HfZrO4 (Cmmm) was studied in revTPSS (remark: doubtful: it includes the strain energy of another functional's geometry), where its energy relative to the I41/amd phase equals 11.68 meV per atom.